DFT results

## Tl<sub>2</sub>VBrCl<sub>5</sub> [#44]
r²SCAN+U+rVV10 results
E above hull: 18 meV per atom
mass density: 5.13 g/cm3
spin-orbit-corrected formation energy per atom: -1.172 eV atom⁻¹

## Ca<sub>2</sub>Pd<sub>3</sub>Al [#166]
r²SCAN results
partial DOS of Ca 3d states at E<sub>F</sub> per eV and Ca atom: 0.23
partial DOS of Pd 4d states at E<sub>F</sub> per eV and Pd atom: 0.17
partial DOS of Al 3p states at E<sub>F</sub> per eV and Al atom: 0.74

## barium pyroborate [#71]
r²SCAN results
DOS effective mass m<sub>d</sub>* of the conduction band: 0.58 m_e
N<sub>C</sub> (300 K): 1.1e+19 cm⁻³
energy separation between the two lowest conduction bands: 0.91 eV
effective mass (holes): 2.0 m_e
valence band DOS mass: 2.5 m_e
effective DOS N<sub>v</sub> (T = 300 K): 9.9e+19 cm⁻³

## EuPd<sub>2</sub>Al<sub>3</sub> [#191]
r²SCAN results
enthalpy of formation: -0.80 eV atom⁻¹

## Cu6ZnAl [P-6m2]
r²SCAN results
enthalpy of formation: -0.14 eV atom⁻¹

## CmSb5O12 [R-3m]
HSE06 results
calculated smallest direct gap: 4.87 eV
calculated band gap with SOC: 4.27 eV

## Ba2GeS4 [Pnma]
r²SCAN+rVV10 results
stiffness coefficient c<sub>44</sub>: 5.4 GPa
stiffness coefficient c<sub>55</sub>: 12.0 GPa
stiffness coefficient c<sub>66</sub>: 21.7 GPa

## NH4La(C2O4)2 [P21/c]
r²SCAN+SOC results
spin-splitting energy ΔE (VB): 0.00 meV
VB spin-splitting coefficient α: 0.00 eV Å
CB spin splitting: 0.00 meV
SOC-induced spin-splitting parameter α (conduction band): 0.00 eV Å

## C9H10N4O3 [P-1]
HSE06 results
calculated smallest direct gap: 3.98 eV
calculated band gap with SOC: 3.90 eV

## Pt<sub>2</sub>CuZn<sub>6</sub> [#12]
r²SCAN results
electron occupation of the 5d subshell per platinum atom: 9.4
occupied Pt 5d band center relative to the Fermi level: -3.69 eV
electron occupation of the 3d subshell per copper atom: 9.8
occupied Cu 3d band center relative to the Fermi level: -3.13 eV
electron occupation of the 3d subshell per zinc atom: 10
occupied Zn 3d band center relative to the Fermi level: -7.78 eV

## wurtzstannite CZTS
r²SCAN results
electron occupation of the 3d subshell per copper atom: 9.8
normalized first moment of the occupied Cu 3d projected density of states about the VBM: -1.88 eV
electron occupation of the 3d subshell per zinc atom: 10
normalized first moment of the occupied Zn 3d projected density of states about the VBM: -7.43 eV
electron occupation of the 5s subshell per tin atom: 1.2
normalized first moment of the occupied Sn 5s projected density of states about the VBM: -9.29 eV

## Rb3KTl4Cl8 [R-3m]
r²SCAN+rVV10 shifted to the HSE06 gap results
long-wavelength index of refraction: 1.79
clamped-ion dielectric permittivity ε(∞): 3.22
refractive index n (λ = 589 nm): 1.84
long-wavelength refractive-index anisotropy: 0.000
Δn(589 nm): 0.000
Abbe number: 27

## Ca3Zn2Ge3 [Cmcm]
r²SCAN results
enthalpy of formation: -0.61 eV atom⁻¹

## Sr2NiRhZn6 [Fm-3m]
r²SCAN results
mean Bader basin volume V<sub>Bader</sub> of Sr: 20.3 Å³
mean Bader basin volume V<sub>Bader</sub> of Ni: 16.3 Å³
mean Bader basin volume V<sub>Bader</sub> of Rh: 23.4 Å³
mean Bader basin volume V<sub>Bader</sub> of Zn: 21.3 Å³

## LaPdCu [#12]
r²SCAN results
bare Drude plasma energy: 3.58 eV
minimum unscreened ħω_p over polarizations: 3.25 eV
energy of the lowest-lying plasmon: 10.09 eV
solar absorptance α<sub>s</sub> (opaque): 44 %
VLT (10 nm film): 28 %
width of the photon-energy range with hyperbolic dispersion: 0.00 eV

## LaRhPdSn2 [P21/m]
r²SCAN results
reflectance at 450 nm: 38 %
reflectance at 550 nm: 45 %
reflectance at 633 nm: 47 %
reflectance at 650 nm: 49 %

## Hf<sub>4</sub>ZrZn [#123]
r²SCAN results
bulk modulus B: 104 GPa

## KNbTeO<sub>6</sub> [#46]
r²SCAN results
calculated E<sub>gap</sub>: 3.14 eV

## ZnGa<sub>2</sub>Sn<sub>2</sub> [#127]
r²SCAN results
lightness in the CIE L*a*b* color space: 94
CIELAB red-green coordinate a*: 0.00
colour coordinate b*: 2
C* value in CIELAB color space: 2

## La<sub>2</sub>FeGe<sub>2</sub> [#12]
r²SCAN results
stiffness coefficient c<sub>46</sub>: 5.4 GPa

## Pd<sub>9</sub>Al<sub>2</sub>Sb [#123]
r²SCAN results
interband contribution to ε<sub>2</sub> at 0.5 eV: 49
interband contribution to ε<sub>2</sub> at 0.75 eV: 44
interband contribution to ε<sub>2</sub> at 1 eV: 38
interband contribution to ε<sub>2</sub> at 1.25 eV: 40
interband contribution to ε<sub>2</sub> at 1.5 eV: 38
interband contribution to ε<sub>2</sub> at 2 eV: 28

## Ba2MnTaO6 [C2/c]
r²SCAN+U results
mean Bader basin volume V<sub>Bader</sub> of Ba: 21.0 Å³
mean Bader basin volume V<sub>Bader</sub> of Mn: 8.0 Å³
mean Bader basin volume V<sub>Bader</sub> of Ta: 8.9 Å³
mean Bader basin volume V<sub>Bader</sub> of O: 12.6 Å³

## TaMnRuSn [#216]
r²SCAN+SOC results
spin-orbit splitting energy Δ<sub>0</sub> of the valence band: 0.083 eV
spin-splitting energy ΔE (VB): 0.00 meV
CB spin splitting: 0.00 meV

## TlScSnCl<sub>6</sub> [#149]
r²SCAN+rVV10 results
enthalpy of formation: -1.77 eV atom⁻¹